Task: estimate the rev-vdW-DF2 result for the O-transfer step from adsorbed HCHO to the Ir(111) surface, HCHO* → CH2* + O*.
Answer: length of the breaking C-O bond in the transition state 2.16 Å, magnitude of the TS imaginary frequency with the slab atoms held fixed 359 cm^-1, Bader charge on the adsorbate in the transition state (net) -0.67 e and ZPE correction to E_a,fwd -0.09 eV

Task: estimate the rev-vdW-DF2 result for HCHO(ads) → CH2(ads) + O(ads) on Si-terminated PtSi(011) (axes b < a < c).
Answer: length of the breaking C-O bond in the transition state 2.35 Å, magnitude of the TS imaginary frequency with the slab atoms held fixed 269 cm^-1, Bader charge on the adsorbate in the transition state (net) -1.82 e and ZPE correction to E_a,fwd -0.11 eV

Q: What does rev-vdW-DF2 give for the reaction CHOH* → CH* + OH* on Al-terminated γ-TiAl(110)?
A: The length of the breaking C-O bond in the transition state is 1.71 Å, the magnitude of the TS imaginary frequency with the slab atoms held fixed is 290 cm^-1, the Bader charge on the adsorbate in the transition state (net) is -1.87 e and the ZPE correction to E_a,fwd is -0.03 eV.

Q: What does rev-vdW-DF2 give for the reaction cyclo[C(CH(CH3)2)CH(O)CHC(CH3)CHCH]* → cymene* + O* on Ru(0001) (cymene: p-cymene)?
A: The length of the breaking C-O bond in the transition state is 1.73 Å, the magnitude of the TS imaginary frequency with the slab atoms held fixed is 397 cm^-1, the Bader charge on the adsorbate in the transition state (net) is -0.95 e and the ZPE correction to E_a,fwd is 0.01 eV.

Q: What does rev-vdW-DF2 give for HCO(a) → CH(a) + O(a) on the Si-terminated (111) face of NiSi2?
A: The length of the breaking C-O bond in the transition state is 1.99 Å, the magnitude of the TS imaginary frequency with the slab atoms held fixed is 540 cm^-1, the Bader charge on the adsorbate in the transition state (net) is -2.21 e and the ZPE correction to E_a,fwd is -0.08 eV.

Task: estimate the rev-vdW-DF2 result for the O-transfer step from adsorbed OCH(O)NCHO to the Cu(111) surface, OCH(O)NCHO* → OCHNCHO* + O*.
Answer: length of the breaking C-O bond in the transition state 1.75 Å, magnitude of the TS imaginary frequency with the slab atoms held fixed 339 cm^-1, Bader charge on the adsorbate in the transition state (net) -1.65 e and ZPE correction to E_a,fwd -0.04 eV

Q: What does rev-vdW-DF2 give for CH2OH* → CH2* + OH* on Si-terminated IrSi(011) (lattice parameters b < a < c)?
A: The length of the breaking C-O bond in the transition state is 1.88 Å, the magnitude of the TS imaginary frequency with the slab atoms held fixed is 269 cm^-1, the Bader charge on the adsorbate in the transition state (net) is -0.53 e and the ZPE correction to E_a,fwd is -0.06 eV.

Task: estimate the rev-vdW-DF2 result for the reaction COH* → OH* + C* on Rh(111) precovered with 6.0 O per nm² (1.01 nm² cell).
Answer: length of the breaking C-O bond in the transition state 2.19 Å, magnitude of the TS imaginary frequency with the slab atoms held fixed 171 cm^-1, Bader charge on the adsorbate in the transition state (net) -0.58 e and ZPE correction to E_a,fwd -0.06 eV

Q: What does rev-vdW-DF2 give for the surface reaction CO2_ads → CO_ads + O_ads on CoSi2(110), Co/Si termination?
A: The length of the breaking C-O bond in the transition state is 1.57 Å, the magnitude of the TS imaginary frequency with the slab atoms held fixed is 356 cm^-1, the Bader charge on the adsorbate in the transition state (net) is -1.27 e and the ZPE correction to E_a,fwd is -0.06 eV.

Q: What does rev-vdW-DF2 give for the O-transfer step from adsorbed CNC(CH3)(O)NC to the Ni(111) surface, CNC(CH3)(O)NC* → CNC(CH3)NC* + O*?
A: The length of the breaking C-O bond in the transition state is 1.76 Å, the magnitude of the TS imaginary frequency with the slab atoms held fixed is 314 cm^-1, the Bader charge on the adsorbate in the transition state (net) is -1.36 e and the ZPE correction to E_a,fwd is -0.01 eV.

Q: What does rev-vdW-DF2 give for the reaction CO* → C* + O* on Ru/Si-terminated CsCl-type RuSi(110) (remark: a much lower path may exist)?
A: The length of the breaking C-O bond in the transition state is 1.84 Å, the magnitude of the TS imaginary frequency with the slab atoms held fixed is 343 cm^-1, the Bader charge on the adsorbate in the transition state (net) is -2.41 e and the ZPE correction to E_a,fwd is -0.07 eV.

Q: What does rev-vdW-DF2 give for the reaction CH2CO* → CH2C* + O* on Mo(111)?
A: The length of the breaking C-O bond in the transition state is 1.71 Å, the magnitude of the TS imaginary frequency with the slab atoms held fixed is 419 cm^-1, the Bader charge on the adsorbate in the transition state (net) is -1.61 e and the ZPE correction to E_a,fwd is -0.08 eV.

Task: estimate the rev-vdW-DF2 result for the surface reaction CH3C(CH3)O_ads → CH3CCH3_ads + O_ads on TiN(100), N/Ti termination.
Answer: length of the breaking C-O bond in the transition state 2.29 Å, magnitude of the TS imaginary frequency with the slab atoms held fixed 235 cm^-1, Bader charge on the adsorbate in the transition state (net) -1.08 e and ZPE correction to E_a,fwd -0.07 eV

Task: estimate the rev-vdW-DF2 result for CH3OH* → CH3* + OH* on Si-terminated NbSi2(10-12) (remark: a structure isn't fully relaxed; a lower path, on which other bonds change too, may exist).
Answer: length of the breaking C-O bond in the transition state 2.26 Å, magnitude of the TS imaginary frequency with the slab atoms held fixed 135 cm^-1, Bader charge on the adsorbate in the transition state (net) -0.65 e and ZPE correction to E_a,fwd -0.17 eV

Q: What does rev-vdW-DF2 give for COOH* → CO* + OH* on Al-terminated Al3Ti(110)?
A: The length of the breaking C-O bond in the transition state is 1.72 Å, the magnitude of the TS imaginary frequency with the slab atoms held fixed is 308 cm^-1, the Bader charge on the adsorbate in the transition state (net) is -1.55 e and the ZPE correction to E_a,fwd is -0.10 eV.

Task: estimate the rev-vdW-DF2 result for the O-transfer step from adsorbed CH2CO to the Co(0001) surface, CH2CO* → CH2C* + O*.
Answer: length of the breaking C-O bond in the transition state 1.78 Å, magnitude of the TS imaginary frequency with the slab atoms held fixed 505 cm^-1, Bader charge on the adsorbate in the transition state (net) -1.07 e and ZPE correction to E_a,fwd -0.03 eV